With MACE-MPA-0 (machine-learned potential), we obtain for Sn2GeC3Si4 [Cm] (remark: doubtful: it relaxed to a cell whose proportions differ from the given one's by over 8%) a shear modulus (VRH average) of 37.29 GPa, a Young's modulus E in the Hill approximation of 98.52 GPa, a frequency of the highest optical mode at Γ in the computed cell of 611.5 1/cm, an alloy formation enthalpy from the Cm parent compounds SnGe2Si2 and SnC2Si2 of -50.91 meV/atom, a Poisson's ratio (Voigt–Reuss–Hill average) of 0.321 and a polycrystalline longitudinal sound velocity of 5.474 km/s.